DFT results

C1 Ge5 Si2 in Cmm2, #35, C-site B, 1/4 substitution; DFT (r2SCAN) (remark: doubtful); density of states within about 0.4 eV of the Fermi level 0.195 states/eV per atom
H4 I1 P1 in P4/nmm, #129, P-site Sb, 1/8 substitution; rVV10; substitution energy 1.94 eV